Simulation summary

With DFT-PBEsol, we obtain for the neutral V_{Ti} defect in TiTaCo2Al4 (space group Pmm2, orthorhombic) (32-atom simulation cell) a density of states within about 0.4 eV of the Fermi energy of 0.618 states/eV per atom.
Calculations on DyNi2P2 (space group I4/mmm, tetragonal) with hybrid DFT (HSE06) yield a calculated bandgap of 0.00 eV.
Calculations on a (100) surface slab of CoAu2Zn5 (approximately 8 Å thick, indexed in the ordered unit cell, with Pt on the outermost Au sites) with hybrid DFT (HSE06) yield a calculated bandgap of 0.00 eV.
Calculations on Nb4Rh5As5 (space group C2, monoclinic) with DFT (r2SCAN) yield a lattice constant a of 13.16 Å, a cell parameter along the b axis of 5.962 Å and a length of lattice vector c of 9.309 Å.
With DFT (r2SCAN), we obtain for CoFe (space group Pm-3m, cubic) a net spin moment of 2.42 Bohr magnetons per atom. Experiment gives it a saturation moment per atom of 2.5 μB (ordered CsCl type, 298 K, atomically ordered, approximate value).
With DFT (r2SCAN), we obtain for Ga4BAs3Sb2 (space group R3m, rhombohedral) a volume of 23.0 Å³ per atom.
With hybrid DFT (HSE06), we obtain for a (010)-oriented surface of Fe2P2O7 (ferrous pyrophosphate) (space group P21/c, monoclinic) (t_film = 4.9 Å) a mean nearest-neighbor separation of 1.633 Å, a slab thickness between the outermost nuclei of 3.816 Å and a minimum distance between any two atoms of 1.522 Å.
Calculations on Sc6Bi2SbSe3 (space group C2/m) with hybrid DFT (HSE06) yield a volume of 23.1 Å³ per atom.
Calculations on a (100)-oriented surface of Na2TlPS4 (space group I-42m, tetragonal) (t_film = 3.5 Å) with HISS+SOC yield a calculated minimum direct band gap of 2.970 eV.
With BEEF-vdW, we obtain for the neutral Sn_{Ti} defect (site 3 of 3) in Ti5Ga2Sn (space group Fmmm, orthorhombic) (32-atom simulation cell) a density of states within about 0.4 eV of the Fermi energy of 1.144 states/eV per atom.
With HSE12, we obtain for a two-dimensional (2D) nanosheet of Nb2Mo2O11 (space group R-3m, rhombohedral) (2 ML) an ionization energy of 10.16 eV.
Calculations on the Hf_{Ta} defect in TaVRh6 (space group P4/mmm, tetragonal) (substituted fraction x = 1/4) with DFT (r2SCAN) yield a density of states within about 0.4 eV of the Fermi energy of 0.617 states/eV per atom.
Calculations on Sc3CoGa3Sn2 (space group P-62m) with MACE-MPA-0 (machine-learned potential) yield a bulk modulus K of 76 GPa.
With DFT-PBEsol, we obtain for Mn substituting for Zn in Cu2ZnGeTe4 (space group I-4) (1 in 4) (remark: doubtful: the moment doesn't fit the electron count, so bands are partly filled on this k-mesh) a total spin moment per cell of 4.63 μ_B and a maximum spin magnetic moment on a single atom of 4.026 μ_B.
Calculations on the neutral V_{S} defect (site 2 of 3) in Ca6S5 (space group C2/m, monoclinic) (S-rich limit, 33-atom supercell) with PBEsol+D3(BJ) (remark: doubtful: it includes the strain energy of another functional's geometry) yield a defect formation enthalpy ΔH_f of 5.57 eV.
Calculations on the neutral V_{S} defect (site 2 of 2) in ordered PbS0.8Te0.2 (space group Immm, orthorhombic) (30-atom simulation cell) with DFT (r2SCAN) yield a mean outward NN displacement Δr around the defect of -0.049 Å and a maximum host-atom displacement of 0.130 Å.
Calculations on Mg7TiH16 (space group Fm-3m, cubic) with mBEEF (remark: doubtful) yield a near-E_F spin polarization of -45.15 %.
With r2SCAN+SOC, we obtain for the Pt_{Ir} defect in V2Ru3Ir3 (space group P-6m2, hexagonal) (substituted fraction x = 1/9) a density of states within about 0.4 eV of the Fermi energy of 0.981 states/eV per atom.
Calculations on a (110)-oriented surface of Hf2ZrNi (space group P4/mmm, tetragonal) (t_film = 11.2 Å) with WC (remark: doubtful: it includes the strain energy of another functional's geometry) yield a γ_surf of 1.94 J/m^2.
With DFT (r2SCAN), we obtain for the neutral V_{Zn} defect in ZnCrPO5 (space group P-1, triclinic) (32-atom simulation cell) a calculated largest eigenvalue gap in the neighborhood of the Fermi level of 1.548 eV and a calculated gap between the highest occupied and lowest unoccupied levels of 0.156 eV.
With DFT (LDA), we obtain for a (100) surface slab of YMnSiN (approximately 7 Å thick, indexed in the ordered unit cell, with Fe on the outermost Mn sites) a net spin moment of 0.37 Bohr magnetons per atom.
Calculations on the Pb_{In} defect in InAu2Bi (space group Pmmn, orthorhombic) (substituted fraction x = 1/8) with DFT (r2SCAN) yield a substitution energy E_sub of 0.42 eV.
With DFT (r2SCAN), we obtain for Ca2CoMoO6 (space group I4/m, tetragonal) a net spin moment of 0.30 Bohr magnetons per atom.
With SOGGA, we obtain for K substituting for La in LaAuSi (space group P-6m2) (1 in 8) a density of states within about 0.4 eV of the Fermi energy of 0.659 states/eV per atom.
With DFT-PBEsol, we obtain for the neutral V_{Zn} defect (next to 12 Zn) in HfAgZn14 (space group Amm2, orthorhombic) (32 atoms per supercell, pure elements as reference) a defect formation enthalpy ΔH_f of 0.61 eV.
Calculations on the (001) surface of YAl (space group Cmcm) (11.0 Å film) with rev-vdW-DF2 yield a density of states within about 0.2 eV of the Fermi energy of 0.835 states/eV per atom.
Calculations on ordered Cu2Si0.5Ge0.5Te3 (space group Cm, monoclinic) with hybrid DFT (HSE06) yield a volume of 26.7 Å³ per atom.
With DFT (r2SCAN), we obtain for CoNi (space group R-3m) an enthalpy of formation of 0.00 eV atom⁻¹.
With DFT (r2SCAN), we obtain for the C_{N} defect (site 2 of 2) in ScTi5N6 (space group C2/m, monoclinic) (substituted fraction x = 1/24) a lattice constant a of 5.235 Å, a cell parameter along the b axis of 9.068 Å, a length of lattice vector c of 5.240 Å, an average distance from the impurity site to the 6 nearest atoms of 2.122 Å and a change in average atomic volume of 0.314 %.
With DFT (r2SCAN), we obtain for the neutral N_{i} defect in HfPdZn4 (space group P6/mmm, hexagonal) (36-atom simulation cell) a maximum host-atom displacement of 0.272 Å.
With HSE03, we obtain for the neutral V_{As} defect (6-fold site) in ScRh6As4 (space group P-6m2, hexagonal) (33-atom simulation cell) (remark: doubtful: the average over energy may be far from the value at the Fermi level itself, and can even change the other way) a density of states within about 0.4 eV of the Fermi energy of 0.387 states/eV per atom.
With r2SCAN+rVV10, we obtain for the I_{Se} defect in ordered MoS0.5Se0.5Te (space group P1, triclinic) (substituted fraction x = 1/6) a substitution energy E_sub of 1.61 eV.